{"compound": "triclinic InGaB2As3Sb", "space_group": "P1", "method": "PBEsol", "E_form [eV per atom]": 0.15}
{"compound": "chalcopyrite magnesium silicon arsenide", "method": "LDA", "E_form [eV per atom]": -0.30}
{"compound": "orthorhombic HfZr3SiC2", "space_group": "Cmcm", "method": "HSE06", "E_form [eV per atom]": -0.92}
{"compound": "orthorhombic InMnF3", "space_group": "Ama2", "method": "HSE06", "remark": "not the ground state", "E_form [eV per atom]": -2.35}
{"compound": "BaAl2Po4", "space_group": "I422", "method": "BEEF-vdW", "E_form [eV per atom]": -0.65}
{"compound": "tetragonal Ag4Sn", "space_group": "I4/m", "method": "PBEsol", "E_form [eV per atom]": -0.03}
{"compound": "monoclinic RbKScSbTe4", "space_group": "P2/m", "method": "HSE06", "E_form [eV per atom]": -1.01}
{"compound": "Co8MnAl3Ga4", "space_group": "Pm-3m", "method": "r2SCAN", "E_form [eV per atom]": -0.33}
{"compound": "monoclinic InPd2SbBi", "space_group": "C2/m", "method": "optB88-vdW", "E_form [eV per atom]": -0.26}
{"compound": "AlInGaTe3", "space_group": "C2/m", "method": "LDA", "E_form [eV per atom]": -0.28}
{"compound": "monoclinic Sc2Pd3Au4", "space_group": "C2/m", "method": "LDA", "remark": "doubtful: it includes the strain energy of another functional's geometry", "E_form [eV per atom]": -0.69}
{"compound": "tetragonal MgY4Te5", "space_group": "I4/m", "method": "mBEEF", "remark": "doubtful: it includes the strain energy of another functional's geometry", "E_form [eV per atom]": -1.30}
{"compound": "tetragonal Ba3CaMg4P4H4", "space_group": "I4mm", "method": "r2SCAN", "E_form [eV per atom]": -0.94}
{"compound": "hexagonal TaNb3C2N2", "space_group": "P-6m2", "method": "HSE06", "remark": "doubtful: it includes the strain energy of another functional's geometry", "E_form [eV per atom]": -0.94}
{"compound": "tetragonal AgIn4", "space_group": "I4/mmm", "method": "MACE-MPA-0 (machine-learned potential)", "E_form [eV per atom]": 0.00}
{"compound": "orthorhombic Cu2Fe2Co2Sn3Ge", "space_group": "Pmm2", "method": "r2SCAN", "remark": "doubtful", "E_form [eV per atom]": 0.10}
{"compound": "hexagonal Mg3NiPd2Ga3", "space_group": "P-62m", "method": "LDA", "remark": "doubtful: it includes the strain energy of another functional's geometry", "E_form [eV per atom]": -0.52}
{"compound": "cubic PdPt3In4", "space_group": "Im-3m", "method": "SevenNet-l3i5 (machine-learned potential)", "E_form [eV per atom]": -0.44}
{"compound": "cubic CuNi5Se8", "space_group": "F-43m", "method": "BEEF-vdW", "E_form [eV per atom]": -0.24}
{"compound": "orthorhombic Ir4Ni2Pd3", "space_group": "Immm", "method": "PET-OMat-S (machine-learned potential)", "E_form [eV per atom]": 0.10}
{"compound": "tetragonal AuCuIn4", "space_group": "P4/mmm", "method": "MACE-MPA-0 (machine-learned potential)", "E_form [eV per atom]": -0.12}
{"compound": "trigonal PtNi3Cu2Al4", "space_group": "P3m1", "method": "r2SCAN", "E_form [eV per atom]": -0.45}
{"compound": "tetragonal La2Sc2Bi2P", "space_group": "I4/mmm", "method": "PET-MAD-S 1.6 (machine-learned potential)", "E_form [eV per atom]": -1.19}
{"compound": "monoclinic La4PtAu2Pb", "space_group": "Cm", "method": "HSE06", "remark": "doubtful: it includes the strain energy of another functional's geometry", "E_form [eV per atom]": -0.89}
{"compound": "monoclinic Cu4PbGeS4Se2", "space_group": "Cm", "method": "r2SCAN", "E_form [eV per atom]": -0.35}
{"compound": "orthorhombic BaSr3Pd", "space_group": "Cmc21", "method": "PBEsol", "E_form [eV per atom]": -0.27}
{"compound": "trigonal Ba2SrS3", "space_group": "P-3m1", "method": "SCAN", "remark": "doubtful: it includes the strain energy of another functional's geometry", "E_form [eV per atom]": -2.44}
{"compound": "monoclinic Sc6Co3As2P", "space_group": "C2", "method": "HSE06", "E_form [eV per atom]": -0.82}
{"compound": "ScAgSn", "space_group": "P63mc", "method": "PET-MAD-S 1.6 (machine-learned potential)", "E_form [eV per atom]": -0.51}
{"compound": "tetragonal Ni3AuZn2", "space_group": "P4/mmm", "method": "rMS-RPBEl", "remark": "doubtful: it includes the strain energy of another functional's geometry", "E_form [eV per atom]": -0.13}
{"compound": "Sc4CBiPb", "space_group": "Cmcm", "method": "r2SCAN", "E_form [eV per atom]": -0.84}
{"compound": "rhombohedral LiAuH2", "space_group": "R-3m", "method": "PET-OMat-S (machine-learned potential)", "E_form [eV per atom]": -0.27}